Simulation summary

| Crystal | Space group | System | Functional | Remark | Result |
|---|---|---|---|---|---|
| zinc-blende Ge0.5Si0.5 | #216 | Cr_Si, ordered model, neutral, 2 unpaired electrons | r2SCAN | - | isotropic on-site force constant of Cr 10.6 eV/Å² |
| GaAs | - | Cr_Ga, charge -1, 4 unpaired electrons | r2SCAN | rough, as its electronic state depends on the k-points; sensitive to a small gap between the defect's levels | on-site spring constant k_min of chromium in the most compliant direction 8.1 eV/Å²; Cr self-force constant in the principal direction of intermediate stiffness 9.4 eV/Å²; on-site IFC of Cr (stiffest axis) 9.6 eV/Å² |
| diamond cubic Si | Fd-3m | Cr on Si's site, neutral, 2 unpaired electrons | HSE06 | from a small supercell, whose images affect the defect strongly | isotropic on-site force constant of Cr 9.9 eV/Å² |
| 3C-SiC | - | Cr_C, charge +1, 3 unpaired electrons, Cr relaxed off the site, like an interstitial beside a vacancy | r2SCAN | - | on-site spring constant k_min of chromium in the most compliant direction 13.4 eV/Å²; Cr self-force constant in the principal direction of intermediate stiffness 27.6 eV/Å²; on-site IFC of Cr (stiffest axis) 27.6 eV/Å² |
| cubic diamond (C) | - | Cr_i, neutral | PBEsol | its small supercell probably lowers the symmetry; from a small supercell, whose images affect the defect strongly; rough, as a distortion around the defect is nearly unstable | on-site spring constant k_min of chromium in the most compliant direction 63.1 eV/Å²; Cr self-force constant in the principal direction of intermediate stiffness 65.0 eV/Å²; on-site IFC of Cr (stiffest axis) 71.4 eV/Å² |